Computed values

TiHoSi (P4/nmm, #129)
functional: PBE
remark: 4f levels left out
calculated band gap: 0.00 eV

NbFeO4 (I41md, #109)
functional: r2SCAN
net magnetic moment: 0.00 μB per atom

Ca3Sn2 (P4/mbm)
functional: r2SCAN
density: 3.77 g/cm³
energy above competing phases: 59 meV/atom
cohesive energy: 3.25 eV/atom
states at Fermi level: 0.44 per eV per atom

PtKSe (P-6m2, #187)
functional: r2SCAN
net magnetic moment: 0.00 μB per atom

Bi2InTe3Cl3 (R-3)
functional: an optimally tuned hybrid with spin-orbit coupling
calculated band gap: 1.50 eV

TiCrN2 (Imm2, #44)
functional: PBE
density: 6.00 g/cm³
energy above competing phases: 73 meV/atom
cohesive energy: 6.03 eV/atom
states at Fermi level: 0.12 per eV per atom

arsenopyrite-type FeSbS
functional: G0W0 from r2SCAN (with r2SCAN's spin-orbit coupling added)
calculated least direct gap by G0W0 with spin-orbit coupling: 0.97 eV
calculated excess of the least direct gap over the band gap by G0W0 with spin-orbit coupling: 0.07 eV

Sm5CuBi3 (Pnma)
functional: PBEsol
energy to lift an f electron into the empty bands, in the Hubbard-I limit: 5.6 eV